Simulation summary

SiO2 on Si(001) (model 3), Si dangling bond (backed by three Si, a centre of the Pb family) with added Br near the interface, 0.9 Å into the Si from interface 1 by HSE06 (remark: one site in one model; shallow levels aren't counted; a lower structure may be missing) => thermodynamically stable charge state across the entire band gap of Si 0.00 e